First-principles data

With optB86b-vdW on r2SCAN geometries, we obtain for dissolved Ir in Cu [Fm-3m] (remark: the same calculation in r2SCAN missed its lab check on differences between solutes) an equilibrium activation enthalpy of vacancy-assisted diffusion, with its most stable site as the zero of energy of 2.52 eV.
Calculations on lithium impurity atoms dissolved in iridium [Fm-3m] with PBEsol on r2SCAN geometries (remark: the same calculation in r2SCAN missed its lab check on differences between solutes) yield an equilibrium activation enthalpy of vacancy-assisted diffusion, with its most stable site as the zero of energy of 4.44 eV.
With PBEsol on r2SCAN geometries, we obtain for hafnium impurity atoms dissolved in molybdenum [Im-3m] (remark: the same calculation in r2SCAN missed its lab check on differences between solutes) an equilibrium activation enthalpy of vacancy-assisted diffusion, with its most stable site as the zero of energy of 4.22 eV.
Calculations on tungsten impurity atoms dissolved in metallic rhodium [Fm-3m] with RPBE on r2SCAN geometries (remark: the same calculation in r2SCAN missed its lab check on differences between solutes) yield an equilibrium activation enthalpy of vacancy-assisted diffusion, with its most stable site as the zero of energy of 3.89 eV.
With DFT-r2SCAN, we obtain for dissolved Co in Ti [P63/mmc] (remark: this method missed its lab check on differences between solutes; this route is in doubt) an equilibrium activation enthalpy of vacancy-assisted diffusion, with its most stable site as the zero of energy of 2.98 eV.
With DFT-r2SCAN, we obtain for tungsten impurity atoms dissolved in elemental tantalum [Im-3m] (remark: this method missed its lab check on differences between solutes) an equilibrium activation enthalpy of vacancy-assisted diffusion, with its most stable site as the zero of energy of 4.59 eV.
Calculations on tungsten impurity atoms dissolved in rhenium [P63/mmc] with PBEsol on r2SCAN geometries (remark: the same calculation in r2SCAN missed its lab check on differences between solutes) yield an equilibrium activation enthalpy of vacancy-assisted diffusion, with its most stable site as the zero of energy of 5.16 eV.
Calculations on silver impurity atoms dissolved in elemental ruthenium [P63/mmc] with RPBE on r2SCAN geometries (remark: the same calculation in r2SCAN missed its lab check on differences between solutes) yield an equilibrium activation enthalpy of vacancy-assisted diffusion, with its most stable site as the zero of energy of 4.36 eV.
Calculations on dissolved Ti in Zr [P63/mmc] with DFT-r2SCAN (remark: this method missed its lab check on differences between solutes) yield an equilibrium activation enthalpy of vacancy-assisted diffusion, with its most stable site as the zero of energy of 3.09 eV.
With optB86b-vdW on r2SCAN geometries, we obtain for tungsten impurity atoms dissolved in columbium [Im-3m] (remark: the same calculation in r2SCAN missed its lab check on differences between solutes) an equilibrium activation enthalpy of vacancy-assisted diffusion, with its most stable site as the zero of energy of 4.10 eV.
With RPBE on r2SCAN geometries, we obtain for dissolved Si in Os [P63/mmc] (remark: the same calculation in r2SCAN missed its lab check on differences between solutes) an equilibrium activation enthalpy of vacancy-assisted diffusion, with its most stable site as the zero of energy of 4.99 eV.
Calculations on dissolved Li in W [Im-3m] with RPBE on r2SCAN geometries (remark: the same calculation in r2SCAN missed its lab check on differences between solutes) yield an equilibrium activation enthalpy of vacancy-assisted diffusion, with its most stable site as the zero of energy of 4.90 eV.